DFT results

[OFR2] Nb2VRh [P4/mmm]: density of states within about 0.2 eV of the Fermi energy = 0.876 states/eV per atom, ⟨vF⟩ = 2.954 10⁵ m/s
[r²SCAN] HfPd2O6 [P-31m]: hole effective mass mh* harmonically averaged over directions = 1.389 m_e
[r²SCAN] Mn2AlB2 MAB phase (remark: without LO-TO splitting): highest optical phonon frequency at Γ = 920 cm^-1
[GGA-PBEsol] HgGaAlS3Se [P1], (010) in-plane biaxial strain of -1%: theoretical Eg (direct) = 1.530 eV
[GGA-PBEsol] Cu3AsSe4 [I-42m], ε_[001] = +1.6%, uniaxial: density of states within about 0.2 eV of the Fermi energy = 0.341 states/eV per atom, strain-induced change in total energy = 0.708 meV atom⁻¹, σ (uniaxial, tension positive) = 0.693 GPa
[GGA-PBEsol] ordered Sn0.5Si0.5O2 [P2/c]: direction-averaged n(0) = 2.039
[HSE] ScCuSi [P63/mmc], (0001) in-plane biaxial strain of +0.8%: density of states within about 0.2 eV of the Fermi energy = 0.261 states/eV per atom, strain-induced change in total energy = 1.541 meV atom⁻¹, avg. in-plane stress (+ = tension) = 1.963 GPa
[MACE-MPA-0 (machine-learned potential)] Ti2Ag [I4/mmm], ε_[100] = +2%, uniaxial: cell volume per atom = 17.3 Å³ per atom